Computed values

| formula | symmetry | theory | result |
|---|---|---|---|
| Cu2Ag5Au5 | C2/m, No. 12 | DFT (r2SCAN) | calculated band-gap energy 0.00 eV |
| YZrP | I4/mmm, No. 139 | DFT (r2SCAN) | density of states at the Fermi energy 0.68 per eV per atom |